DFT results

[DFT-PBEsol] Cu2HgPbS2Se2 in Fmm2: θ_D from the mean sound velocity = 192.7 K
[rigid-ion Morse (force field)] GeO6SnZr in Cm, no. 8: θ_D from the mean sound velocity = 493.1 K
[DFT-PBEsol] Ba2Al in I4/mmm: θ_D from the mean sound velocity = 160.6 K
[DFT-HSE06] ordered NbAs0.25P0.75 in Pmm2, no. 25: θ_D from the mean sound velocity = 529.3 K
[optB88-vdW] ordered GaTe0.5Se0.5 in P4mm, no. 99: θ_D from the mean sound velocity = 194.6 K
[DFT-HSE06] scandium zirconium phosphide (ScZrP2) in P4/mmm, no. 123: θ_D from the mean sound velocity = 540.2 K
[DFT-HSE06] AlIn5N3P3 in P3m1, no. 156: θ_D from the mean sound velocity = 349.1 K
[DFT-HSE06] Nb-Mo-Pd compound Nb2MoPd in P4/mmm, no. 123: θ_D from the mean sound velocity = 326.7 K
[DFT-PBEsol] ordered MgIn1.5Ga0.5O4 in R-3m, no. 166: θ_D from the mean sound velocity = 478.3 K
[DFT-r2SCAN] barium gallium arsenide (BaGaAs) in P3m1, no. 156: θ_D from the mean sound velocity = 221.4 K
[DFT-HSE06] Ba2Au in P-3m1: θ_D from the mean sound velocity = 93.66 K
[DFT-PBEsol] GaAl2BAs4 in R3m: θ_D from the mean sound velocity = 385.1 K
[DFT-HSE06] W-Mo-Ga compound WMoGa in I4mm, no. 107: θ_D from the mean sound velocity = 381.9 K
[HISS] RbIn2BiI6 in R3: θ_D from the mean sound velocity = 58.59 K
[HISS] BaGeHIn in P3m1, no. 156: θ_D from the mean sound velocity = 283.2 K
[DFT-PBEsol] ordered GaTa0.5Nb0.5O4 in P2, no. 3: θ_D from the mean sound velocity = 523.1 K